Calculated properties

When DyRh2B2C [I4/mmm] is calculated with r2SCAN, the formation energy per atom is -0.68 eV per atom. We ran r2SCAN on CrNi2 [I4/mmm] and found that its formation energy per atom is 0.01 eV per atom. We ran r2SCAN on ScMoB<sub>4</sub> [Immm, #71] and found that its formation energy per atom is -0.74 eV per atom. We ran r2SCAN on Sc4Ru2PdSn [R-3m] and found that its formation energy per atom is -0.68 eV per atom. When Mg<sub>3</sub>Ag<sub>3</sub>Sn [P6<sub>3</sub>/m, #176] is calculated with r2SCAN, the formation energy per atom is -0.13 eV per atom. We ran r2SCAN on Sc<sub>2</sub>PdGe [Fm-3m, #225] and found that its formation energy per atom is -0.85 eV per atom. When Ni<sub>4</sub>Pt [I4/m, #87] is calculated with r2SCAN, the formation energy per atom is -0.07 eV per atom. When La<sub>2</sub>PdAu [Pmc2<sub>1</sub>, #26] is calculated with r2SCAN, the formation energy per atom is -0.87 eV per atom.